Simulation summary

crystal	case	theory	remark	result
AlHCl2* → AlHCl* + Cl* on Co(0001)	-	RPBE//rev-vdW-DF2	a bond is so stretched that an adsorbate may be little more than its pieces; the saddle has no imaginary mode on a rigid slab	activation barrier relative to the adsorbed reactant 0.04 eV
reaction Co(iPr-amd)2* → Co(iPr-amd)* + iPr-amd* on Si-terminated CoSi2(111) precovered with 2.0 N(CH3)2 per nm²	1.49 nm² cell, iPr-amd: N,N'-diisopropylacetamidinate	RPBE//rev-vdW-DF2	a lower path may have been missed; only an estimate, as no saddle converged; may be bound too weakly, as this method favours another spin; the reactant is unbound in this method, so this means little	activation barrier relative to the adsorbed reactant 2.54 eV
Si2Cl6* → 2 SiCl3* step on MoSi2(112) (tetragonal, Si-terminated) at an I precoverage of 4.8 atoms per nm²	1.24 nm² cell	optB88-vdW//rev-vdW-DF2	the same calculation in rev-vdW-DF2 missed its lab check on clean surfaces' barriers; the barrier may be too high, as the path starts above the reactants' lowest state; the surface itself rearranges; the layer rearranges into a higher form than its reference, and a lower one may exist	activation barrier relative to the adsorbed reactant 2.75 eV; saddle-point energy with respect to the gaseous reactant 2.20 eV
the reaction CH3CCHCCH* → CH2CCHCCH* + H* on Al-terminated NiAl(100)	-	optB88-vdW//rev-vdW-DF2	the same calculation in rev-vdW-DF2 missed its lab check	activation barrier relative to the adsorbed reactant 0.90 eV
*SiClI → *SiCl + *I on Mo5Si3(110) (Si-terminated)	-	optB88-vdW//rev-vdW-DF2	the same calculation in rev-vdW-DF2 missed its lab check	activation barrier relative to the adsorbed reactant 0.31 eV
surface reaction Ir(cyclo[CCH2CH2CHCHCH2CH2CH])_ads → Ir_ads + cyclo[CCH2CH2CHCHCH2CH2CH]_ads on Ir(100)	-	optB88-vdW//rev-vdW-DF2	the same calculation in rev-vdW-DF2 missed its lab check; a much lower path may exist; an earlier saddle may be higher; further bonds break past the saddle	activation barrier relative to the adsorbed reactant 1.26 eV
SiHI3* → SiHI2* + I* on the Ni-terminated (100) surface of δ-Ni2Si (b < a < c setting) with 2.9 PF3/nm² preadsorbed	1.05 nm² cell	optB88-vdW//rev-vdW-DF2	the same calculation in rev-vdW-DF2 missed its lab check on clean surfaces' barriers; the layer rearranges into a higher form than its reference, and a lower one may exist; an adsorbate has partly split; an adsorbed state may be short-lived	activation barrier relative to the adsorbed reactant 0.25 eV
the reaction CH3OH* → CH3O* + H* on Ru(10-15) precovered with 0.6 cymene per nm²	1.69 nm² cell, cymene: p-cymene	RPBE//rev-vdW-DF2	the search may have missed a lower arrangement of the layer	activation barrier relative to the adsorbed reactant 0.76 eV; reverse activation barrier from the separately adsorbed products 1.61 eV
H transfer from adsorbed CpH to the Al/Ru-terminated RuAl(110) surface to form adsorbed Cp	-	rev-vdW-DF2	this method missed its lab check	activation barrier relative to the adsorbed reactant 0.49 eV; saddle-point energy with respect to the gaseous reactant -1.59 eV
reaction Ni(CH2CHCH2)(Cp)* → Ni(Cp)* + CH2CHCH2* on Si-terminated NiSi2(111) precovered with 5.2 CH2CHCH2 per nm²	1.15 nm² cell	r²SCAN+rVV10//rev-vdW-DF2	the same calculation in rev-vdW-DF2 missed its lab check on clean surfaces' barriers; the surface itself rearranges; the layer rearranges into a lower form than its reference; the barrier may be too high, as the path starts above the reactants' lowest state; counts from the reactant's rearranged layer; the top may be too high, as its layer is in a higher form than the reactant's; the search may have missed a lower arrangement of the layer; the path may rise further; a lower path may have been missed; only an estimate, as no saddle converged	activation barrier relative to the adsorbed reactant 3.88 eV
reaction Al(N(CH3)2)(iPr-amd)* → Al(iPr-amd)* + N(CH3)2* on Al/Cu-terminated η2-CuAl(001) (axes b < c < a)	iPr-amd: N,N'-diisopropylacetamidinate	r²SCAN+rVV10//rev-vdW-DF2	the same calculation in rev-vdW-DF2 missed its lab check	activation barrier relative to the adsorbed reactant 1.29 eV
the reaction Rh(cyclo[C(CHCH3)CHCHCHCH])(cod)* → Rh(cod)* + cyclo[C(CHCH3)CHCHCHCH]* on Rh(211)	cod: 1,5-cyclooctadiene	RPBE//rev-vdW-DF2	a bond is so stretched that an adsorbate may be little more than its pieces; an adsorbate's ring lies on the surface, and has nearly left its metal	activation barrier relative to the adsorbed reactant 0.25 eV
the reaction SiH3N(CH3)2* → N(CH3)2* + SiH3* on Si-terminated tetragonal WSi2(112) precovered with 12.9 O per nm²	1.24 nm² cell	r²SCAN+rVV10//rev-vdW-DF2	the same calculation in rev-vdW-DF2 missed its lab check on clean surfaces' barriers; the surface itself rearranges; may include a further rebuilding of the surface	activation barrier relative to the adsorbed reactant 2.02 eV; saddle-point energy with respect to the gaseous reactant 0.37 eV
the reaction AlH(CH3)2* → Al(CH3)2* + H* on Al/Rh-terminated RhAl(110) precovered with 3.0 CH2CHCH2 per nm²	1.01 nm² cell	RPBE//rev-vdW-DF2	-	activation barrier relative to the adsorbed reactant 0.14 eV; reverse activation barrier from the separately adsorbed products 0.32 eV; saddle-point energy with respect to the gaseous reactant -1.10 eV
CHCHCCHCHCHC* → CCHCHCHC* + C2H2* on Pt(111)	-	RPBE//rev-vdW-DF2	-	activation barrier relative to the adsorbed reactant 1.25 eV
reaction HfH(NH2)CpCl* → HfHCpCl* + NH2* on Hf/N-terminated HfN(100)	-	rev-vdW-DF2	this method missed its lab check	activation barrier relative to the adsorbed reactant 0.87 eV
reaction Me-amd* → CH3CNCH3* + CH3N* on Sc/Si-terminated ScSi(010) (axes c < a < b)	Me-amd: N,N'-dimethylacetamidinate	rev-vdW-DF2	this method missed its lab check; the surface itself rearranges; the barrier may be too low, as DFT didn't follow the whole path	activation barrier relative to the adsorbed reactant 1.65 eV
elementary step AlH(CH3)2* → Al(CH3)2* + H* on the Al termination of Al3Ti(110) at 6.4 nm⁻² I precoverage	1.4 nm² cell	r²SCAN+rVV10//rev-vdW-DF2	the same calculation in rev-vdW-DF2 missed its lab check on clean surfaces' barriers; the surface itself rearranges; the layer rearranges into a lower form than its reference; an adsorbed state may be short-lived; the layer has a lower arrangement that the search missed; the barrier may be far too high, as the path may not begin at the reactant's lowest pose; counts from the reactant's rearranged layer; the top may be too high, as its layer is in a higher form than the reactant's	activation barrier relative to the adsorbed reactant 0.23 eV
the reaction CH3NCH2* → CH3NCH* + H* on Al-terminated D023-ZrAl3(110)	-	rev-vdW-DF2	this method missed its lab check	activation barrier relative to the adsorbed reactant 0.66 eV; saddle-point energy with respect to the gaseous reactant -0.93 eV
H2(ads) → 2 H(ads) on Mo(110) covered with 1.8 CH2CHCHCH2 nm⁻²	1.12 nm² cell	optB88-vdW//rev-vdW-DF2	the same calculation in rev-vdW-DF2 missed its lab check on clean surfaces' barriers; the layer has a lower arrangement that the search missed	activation barrier relative to the adsorbed reactant 0.16 eV; reverse activation barrier from the separately adsorbed products 1.26 eV; saddle-point energy with respect to the gaseous reactant -0.25 eV
Co(CO)3(NO)* → Co(CO)3* + NO* on CO-precovered (3.4 nm⁻²) Co/Si-terminated CoSi(100)	1.17 nm² cell	optB88-vdW//rev-vdW-DF2	the same calculation in rev-vdW-DF2 missed its lab check on clean surfaces' barriers; an adsorbed state may be short-lived; it may split as it lands; the barrier may be too high, as the path starts above the reactants' lowest state	activation barrier relative to the adsorbed reactant 0.52 eV
reaction NiCp2* → Ni(cyclo[CCHCHCHCH])(Cp)* + H* on Ni/Si-terminated NiSi(111) precovered with 2.6 N(CH3)2 per nm²	1.54 nm² cell	RPBE//rev-vdW-DF2	the reactant is unbound in this method, so this means little	activation barrier relative to the adsorbed reactant 0.83 eV
the reaction Al(N(CH3)2)3* → Al(N(CH3)2)2* + N(CH3)2* on Al/Sc-terminated Al3Sc(111) precovered with 10.3 Sc per nm²	2.03 nm² cell	optB88-vdW//rev-vdW-DF2	the same calculation in rev-vdW-DF2 missed its lab check on clean surfaces' barriers; the surface itself rearranges	activation barrier relative to the adsorbed reactant 0.22 eV; saddle-point energy with respect to the gaseous reactant -3.68 eV; ΔE_TS relative to the clean surface (gas-phase reference for both) -2.09 eV
adsorbed CCCHCCF2 → adsorbed CCCHCCF + adsorbed F on θ-CuAl2(101) with Al/Cu termination	-	r²SCAN+rVV10//rev-vdW-DF2	the same calculation in rev-vdW-DF2 missed its lab check; the saddle has no imaginary mode on a rigid slab	activation barrier relative to the adsorbed reactant 0.54 eV
*CH3F → *CH3 + *F on Ni2Al3(10-11) (Al-terminated)	-	optB88-vdW//rev-vdW-DF2	the same calculation in rev-vdW-DF2 missed its lab check; a structure isn't fully relaxed	activation barrier relative to the adsorbed reactant 0.26 eV; saddle-point energy with respect to the gaseous reactant -0.14 eV
reaction Rh(CH2CHCH2)(CO)2* → Rh(CO)2* + CH2CHCH2* on Si-terminated MnP-type RhSi(011) (axes b < a < c) precovered with 7.6 Cl per nm²	1.58 nm² cell	rev-vdW-DF2	this method missed its lab check on clean surfaces' barriers; the layer rearranges into a higher form than its reference, and a lower one may exist; the barrier may be too high, as the path starts above the reactants' lowest state	activation barrier relative to the adsorbed reactant 0.66 eV
SiH2I2* ⟶ SiHI2* + H* on a 5.1 nm⁻² F-precovered, Si-terminated PtSi(011) surface (b < a < c)	1.58 nm² cell	rev-vdW-DF2	this method missed its lab check on clean surfaces' barriers; it may split as it lands	activation barrier relative to the adsorbed reactant 0.45 eV